First-principles data

* rutile SnO2 (space group P42/mnm), Zn on Sn's site, charge +2, spin 2, about C2v symmetry, nucleus: O with 1 Zn at 2.08 Å and 2 Sn at 2.19 Å, 2.9 Å from the atom with the most spin, mean of 2 alike: HSE06 (remark: a lower, rearranged state exists) net p spin on the atom (in its PAW sphere) 0.722 electrons
* ferroelectric orthorhombic hafnium oxide, O_i-Ti_Hf associate, charge +1, spin 1/2, about C1 symmetry, nucleus: O with 1 O at 1.31 Å, 1 Ti at 2.05 Å and 1 Hf at 2.25 Å, part of the defect, 1.31 Å from the atom with the most spin: HSE06 (remark: this charge is never the stable one; the electron may be partly the host's own) net p spin on the atom (in its PAW sphere) 0.322 electrons
* baddeleyite (zirconia), Ti_Zr-La_Zr associate, charge 0, spin 1/2, about C1 symmetry, nucleus: O with 3 Zr at 2.05 to 2.18 Å, 2.71 Å from the atom with the most spin: HSE06 (remark: a lower, rearranged state exists) net p spin on the atom (in its PAW sphere) 0.018 electrons
* rutile TiO2 (space group P42/mnm), Ni on Ti's site, charge +1, spin 1/2, about C1 symmetry, nucleus: O with 1 Ni at 1.85 Å and 2 Ti at 1.93 to 2.00 Å, 3.71 Å from the atom with the most spin: HSE06 (remark: this charge is never the stable one; the ground state is unsure) net p spin on the atom (in its PAW sphere) -0.011 electrons
* sinoite (disilicon dinitride oxide), Ni_Si center, charge 0, spin 2, about C1 symmetry, nucleus: O with 2 Si at 1.61 to 1.63 Å, 3.77 Å from the atom with the most spin: HSE06 net p spin on the atom (in its PAW sphere) 0.018 electrons
* alpha-alumina, Ge_Al-Ga_Al associate, charge 0, spin 1/2, about C3 symmetry, nucleus: O with 3 Al at 1.83 to 1.96 Å and 1 Ge at 1.97 Å, 1.97 Å from the atom with the most spin, mean of 3 alike: HSE06 (remark: this charge is never the stable one) net p spin on the atom (in its PAW sphere) 0.094 electrons
* boron nitride (space group F-43m, #216), Mg_B-Mg_B associate, charge -1, spin 1/2, about C2v symmetry, nucleus: N with 4 B at 1.54 to 1.58 Å, 2.37 Å from the atom with the most spin, mean of 4 alike: HSE06 net p spin on the atom (in its PAW sphere) 0.030 electrons
* ordered Hf0.5Zr0.5O2 (space group Pc, #7), Cr_Hf center, polar orthorhombic phase, Hf and Zr in alternate (001) planes, charge +1, spin 1/2, about C1 symmetry, nucleus: O with 1 Cr at 1.83 Å, 1 Hf at 2.09 Å and 1 Zr at 2.24 Å, 1.83 Å from the atom with the most spin: HSE06 (remark: may be spin-contaminated) net p spin on the atom (in its PAW sphere) -0.010 electrons
* wurtzite aluminum nitride, Ni_Al center, charge 0, spin 3/2, about C3v symmetry, nucleus: N with 3 Al at 1.88 Å and 1 Ni at 1.95 Å, 1.95 Å from the atom with the most spin, mean of 4 alike: HSE06 net p spin on the atom (in its PAW sphere) 0.142 electrons
* alpha-quartz SiO2 (space group P3221), S on O's site next to a vacancy of Si, charge +1, spin 1/2, about C1 symmetry, nucleus: O with 1 S at 1.59 Å and 1 Si at 1.66 Å, 1.59 Å from the atom with the most spin: HSE06 (remark: this charge is never the stable one) net p spin on the atom (in its PAW sphere) 0.039 electrons
* rock-salt magnesium oxide, V_Mg-Ti_Mg associate, charge -2, spin 1, about C2v symmetry, nucleus: O with 4 Mg at 1.98 to 2.06 Å and 1 Ti at 2.09 Å, 2.09 Å from the atom with the most spin, mean of 2 alike: HSE06 net p spin on the atom (in its PAW sphere) 0.005 electrons
* α-gallium nitride, Li_Ga-B_Ga associate, charge -1, spin 1/2, about C1 symmetry, nucleus: N with 1 B at 1.61 Å and 2 Ga at 2.01 to 2.02 Å, with the most spin: HSE06 net p spin on the atom (in its PAW sphere) 0.536 electrons
* β-silicon nitride (space group P63/m, #176), Ag_Si center, charge +1, spin 2, about Cs symmetry, nucleus: N with 2 Si at 1.69 to 1.71 Å and 1 Ag at 2.02 Å, 3.35 Å from the atom with the most spin, mean of 2 alike: HSE06 (remark: the ground state is unsure) net p spin on the atom (in its PAW sphere) 0.392 electrons
* cubic yttrium oxide (space group Ia-3, #206), Bi_Y center, charge -3, spin 1/2, on the Y site with 6 O at a mean 2.28 Å, about C1 symmetry, nucleus: O with 3 Y at 2.14 to 2.26 Å, 3.26 Å from the atom with the most spin: HSE06 (remark: this charge is never the stable one) net p spin on the atom (in its PAW sphere) 0.009 electrons
* IGZO (space group P2/m, #10), N_O-N_O associate, Ga and Zn ordered in rows, charge +2, spin 1, on the O site with 2 Ga and 2 Zn at a mean 1.99 Å and the O site with 3 In and 1 Zn at a mean 2.12 Å, about C1 symmetry, nucleus: N with 1 N at 1.29 Å, 1 Ga at 2.00 Å and 2 Zn at 2.08 to 2.19 Å, part of the defect, 1.29 Å from the atom with the most spin: HSE06 (remark: the ground state is unsure) net p spin on the atom (in its PAW sphere) 0.439 electrons